Calculated properties

Crystal	Space group	Theory	Mean distance from Co to its 12 nearest neighbours [Å]	Mean distance from Ni to its 12 nearest neighbours [Å]
CoNi4Cu	Cm	DFT-PBE	2.496	2.501
Ti3CoNi2GeSi2	Pm	DFT-PBEsol	2.611	2.630